Simulation summary

compound  space group  functional  total magnetic moment per atom [μB/atom]  expt.
MoBa$_{2}$O$_{5}$  P4mm  DFT (r2SCAN)  0.00  -
Au$_{2}$BaH  Imm2  DFT (r2SCAN)  0.00  -
GaBiBa$_{2}$O$_{6}$  Fm$\bar{3}$m  DFT (r2SCAN)  0.00  -
cubic antiperovskite K$_{3}$OBr  -  r²SCAN+rVV10  0.00  -
lead dichloride  Fm$\bar{3}$m  DFT (r2SCAN)  0.00  -
Cs$_{5}$GeP$_{3}$  P$\bar{6}$2m  DFT (r2SCAN)  0.00  -
CsPaB2O6  Pmn21  DFT (r2SCAN)  0.00  -
niobium monotelluride  Pmmn  r²SCAN+rVV10  0.00  -
Ge$_{5}$Te$_{2}$I$_{2}$  P$\bar{3}$m1  r²SCAN+rVV10  0.00  -
NaK$_{3}$Ge$_{4}$  Cmcm  DFT (r2SCAN)  0.00  -
InAlO2  I-42d  hybrid DFT (HSE06)  0.00  -
Cu$_{4}$Na$_{3}$S$_{4}$  C2/m  r²SCAN+rVV10  0.00  -
GaMg$_{2}$  P$\bar{6}$2m  DFT (r2SCAN)  0.00  -
SnCo$_{2}$Sc  Fm$\bar{3}$m  DFT (r2SCAN)  0.00  saturation moment per atom 0.255 μB (at 4.2 or 5 K)
Ru$_{2}$Se$_{3}$S  R$\bar{3}$  r²SCAN+rVV10  0.00  -
Zn$_{3}$P$_{2}$F$_{2}$  P$\bar{3}$m1  DFT (r2SCAN)  0.00  -
MoNbS$_{4}$  P$\bar{6}$m2  vdW-DF3-opt2  0.00  -
PbHfLu  P4/nmm  DFT (r2SCAN)  0.00  -
Hg$_{5}$Li  P$\bar{6}$2m  DFT (r2SCAN)  0.00  -
Ag2CeBr6  P-31m  r²SCAN+rVV10  0.00  -
Ti$_{2}$NH  P3m1  DFT (r2SCAN)  0.00  -
PbInBaH  P3m1  hybrid DFT (HSE06)  0.00  -
Pa$_{2}$AsP  R$\bar{3}$m  DFT (r2SCAN)  0.00  -
lithium aluminide  Pm$\bar{3}$m  DFT (r2SCAN)  0.00  -
TiTaS2  P-6m2  DFT (r2SCAN)  0.00  -
α-caesium perrhenate  I4$_{1}$/amd  r²SCAN+rVV10  0.00  -
PtLi$_{2}$Te  Cmcm  r²SCAN+rVV10  0.00  -
NbNaSe$_{2}$  P6$_{3}$/mmc  hybrid DFT (HSE06)  0.00  -
MnNiO$_{2}$  Pmmn  r²SCAN+U  0.00  -
Bi2O3  P-421c  DFT (r2SCAN)  0.00  -
AlGaMo$_{2}$B$_{4}$  P$\bar{6}$m2  DFT (r2SCAN)  0.00  -
Ga$_{2}$Au$_{2}$Th  I4/mmm  DFT (PBEsol)  0.00  -